DFT results

Formula; Space group; Functional; Remark; Result
CsK3H4O4; P1; r2SCAN meta-GGA; doubtful; hole mass (harmonic mean over directions) 2.900 m_e
orthorhombic Pb4Se2STe; Cmmm; LAK; doubtful; hole mass (harmonic mean over directions) 0.184 m_e
cubic Sr2AuP; Fm-3m; LDA (VWN); -; hole mass (harmonic mean over directions) 0.167 m_e
cubic CsRbTe; F-43m; DFT-LDA; -; hole mass (harmonic mean over directions) 1.989 m_e
TlSe-type KInS2; -; r2SCAN meta-GGA; -; hole mass (harmonic mean over directions) 1.031 m_e
cubic LiTiPdIn; F-43m; DFT (PBEsol); -; "hole mass (harmonic mean over directions) 1.025 m_e; shear modulus (Hill average) 58.89 GPa; Young's modulus (Hill average) 151.4 GPa; elastic constant C11 159.6 GPa; elastic constant C12 96.91 GPa"
monoclinic Ag2YBiTe4; P2/m; mBJ; doubtful: the gap is so narrow that the bands may be inverted; hole mass (harmonic mean over directions) 0.205 m_e
monoclinic Ag2GeO3; Cc; DFT (PBEsol); doubtful; hole mass (harmonic mean over directions) 3.685 m_e
orthorhombic SnSi5; Imm2; SCAN+rVV10; -; hole mass (harmonic mean over directions) 0.204 m_e
rhombohedral Rh4SbAs3Se4; R3; r2SCAN+SOC; -; "hole mass (harmonic mean over directions) 0.363 m_e; energy of mixing from RhSbSe and RhAsSe in the P213 structure 20.60 meV/atom"
triclinic CsZnSbBr5Cl; P1; DFT (PBEsol); doubtful; hole mass (harmonic mean over directions) 6.078 m_e
CsAgCdSe2; Cmme; PBEsol+D3; -; hole mass (harmonic mean over directions) 0.798 m_e
tetragonal Mg2SnSiN4; I-42m; r2SCAN meta-GGA; -; hole mass (harmonic mean over directions) 1.385 m_e
orthorhombic Ag2HgSiS2Te2; Fmm2; r2SCAN meta-GGA; -; hole mass (harmonic mean over directions) 0.505 m_e
K4SeS3; P3m1; DFT-LDA; -; hole mass (harmonic mean over directions) 0.928 m_e
In2ZnZrN4; Pm; revTPSS; -; hole mass (harmonic mean over directions) 0.310 m_e